Task: estimate the r²SCAN result for Te at the Cu(111)/Ru(0001) coincidence interface (one solute atom per 0.72 nm², matched at 13:12 surface cells, rotated by 16.1°, Ru strained by -2.7% and -2.7%) (remark: this method missed its lab check; an idealized interface, with no sites tried inside the Ru; the conductor would break within itself first).
Answer: Δ(2γ_int) per solute atom in the Rice-Wang model, solute on the Ru fracture surface (negative = embrittling) -3.22 eV and areal change in interface separation energy caused by the solute, solute left on the Ru surface -0.72 J m-2

Task: estimate the RPBE result for Ge at the Σ13 (510)[001] symmetric tilt grain boundary in bcc Mo (one solute atom per 0.76 nm²) (remark: only its sign in r2SCAN was checked against measurements).
Answer: Δ(2γ_int) per solute atom in the Rice-Wang model, solute at its most stable site on either fracture surface (negative = embrittling) -1.33 eV

Task: estimate the r²SCAN result for Si solute at the coincidence interface between Ru(0001) and Ti(0001) (one solute atom per 1.01 nm², matched at 16:13 surface cells, rotated by 13.9°, Ti strained by 2.2% and 2.2%) (remark: this method missed its lab check; an idealized interface, with no sites tried inside the Ti; a lower structure may exist; the conductor would break within itself first).
Answer: Δ(2γ_int) per solute atom in the Rice-Wang model, solute on the Ru fracture surface (negative = embrittling) -0.56 eV and areal change in interface separation energy caused by the solute, solute left on the Ru surface -0.09 J m-2

Q: What does RPBE give for Cu substituting for Co at the coincidence interface of Si-terminated CoSi2(111) with Ru(0001) (one solute atom per 0.86 nm², matched at 7:13 surface cells, rotated by 5.2°, Ru strained by 2% and 2%) (remark: the same calculation in r2SCAN missed its lab check; an idealized interface, with no sites tried inside the Ru; the conductor would break within itself first)?
A: The effect of solute on work of separation, per solute atom, Rice-Wang (positive = cohesion-enhancing, negative = embrittling), CoSi2-side fracture surface carrying the solute is -0.24 eV.